crystal & system & method & remark & result \\
\hline
bare Mo(110) & band of the C-H stretch of CH3 bonded to N (the lower in wavenumber of 2 such; 2 modes per cell) at the reacting site before the step NMe2* → NMe* + CH3* (earlier: NMe2 is adsorbed alone), 1.1 nm² cell & PBEsol & such values missed their lab check in r2SCAN+rVV10 & harmonic wavenumber (intensity-weighted mean) 2746 cm-1 \\
bare α-quartz SiO2(0001), closed by siloxane bridges & band of the antisymmetric C-H stretch of CH3 bonded to N (the lower in wavenumber of 2 such; 2 modes per cell) at the reacting site after the step SiMe3(NMe2) → SiMe3* + NMe2*, 1.4 nm² cell & r2SCAN+rVV10 & such values missed their lab check in r2SCAN+rVV10; the product may have lower forms & harmonic wavenumber (intensity-weighted mean) 3025 cm-1; anharmonic wavenumber (Morse estimate) 2900 cm-1; harmonic wavenumber with D in place of H 2239 cm-1 \\
amorphous HfO2 with 6.7 OH per nm² & band of the rock of CH3 bonded to Si (mixed with the antisymmetric Si-C stretch of CH3 bonded to Si; bend of OH bonded to two Hf; the 2nd highest in wavenumber of 3 such; 2 modes per cell) at the reacting site after the step O-H* + SiMe3(NMe2) → O-SiMe3* + HNMe2, 1.2 nm² cell & rev-vdW-DF2 & such values missed their lab check in r2SCAN+rVV10; one small patch, and a learned potential made the glass; the product may have lower forms & harmonic wavenumber (intensity-weighted mean) 728 cm-1 \\
clean 2×1-reconstructed Si(001) surface & band of the Si-H stretch of SiH bonded to Ge and two Si (one mode per cell) at the reacting site after the step SiH3Cl(g) → SiH2Cl* + H* (at the two atoms of one dimer (bare Si and bare Ge)), cell covering 2.4 square nanometres & r2SCAN+rVV10 & the product may have lower forms & harmonic wavenumber 2163 cm-1; anharmonic wavenumber (Morse estimate) 2082 cm-1; harmonic wavenumber with D in place of H 1556 cm-1 \\
SH/H-terminated Ge(100)-(2×1) (one of each per dimer, all SH on the same side of the dimer row) & gain peak (mostly the rock of CH3 bonded to N; the highest in wavenumber of 3 such) in the infrared difference spectrum (after less before, reacting groups only, field normal to the surface, 20 cm-1 line width) of the step S-H* + Hf(NMe2)4 → S-Hf(NMe2)3* + HNMe2, cell covering 1.3 square nanometres & r2SCAN+rVV10 & the product may have lower forms & harmonic wavenumber 1285 cm-1 \\
β-Si3N4(0001) with NH2 and NH coverages of 6.0 and 6.0 nm⁻² & band of the antisymmetric C-H stretch of CH3 bonded to C (2 modes per cell) at the reacting site after the step N-H* + Si(nPr)(OMe)3 → N-Si(nPr)(OMe)2* + MeOH, cell covering 1.5 square nanometres & PBEsol & such values missed their lab check in r2SCAN+rVV10; the product may have lower forms & harmonic wavenumber (intensity-weighted mean) 3013 cm-1 \\
2H-AlN & Si_Al-Ca_Al complex, charge 0, C1 symmetry, local vibrational mode: the only one, mainly a stretch of N-Si & r2SCAN & may lie within the host's longitudinal optical band & harmonic wavenumber 923 cm-1; harmonic wavenumber (³⁰Si in place of ²⁸Si at the defect's Si) 918 cm-1 \\
α-Al2O3 & Cl_O-C_Al complex, charge 0, C1 symmetry, local vibrational mode: the highest of 2 & HSE06 at r2SCAN's lattice & its lab check passed, but had no case like this & harmonic wavenumber 1129 cm-1 \\
amorphous InGaZnO4 surface with 6.9 OH groups per nm² & band of the Hf-Cl stretch of Cl bonded to Hf (the lower in wavenumber of 2 such; one mode per cell) at the reacting site before the step O-H* + O-HfCl3* → (O)2HfCl2* + HCl (earlier: HfCl4 binds at O-H and loses Cl as HCl), cell covering 1.2 square nanometres & r2SCAN+rVV10 & such values missed their lab check in r2SCAN+rVV10; one small patch, and a learned potential made the glass; less sure, as it couples to atoms that were held & harmonic wavenumber 311 cm-1; harmonic wavenumber with D in place of H 311 cm-1 \\
bare Ru(0001) & band of the Ru-O stretch of O bonded to C and Ru (one mode per cell) at the reacting site after the step CoCp(CO)2 → Co(C5H5)(CO)* + CO*, 1.0 nm² cell & PBEsol & such values missed their lab check in r2SCAN+rVV10; the product may have lower forms & harmonic wavenumber 338 cm-1 \\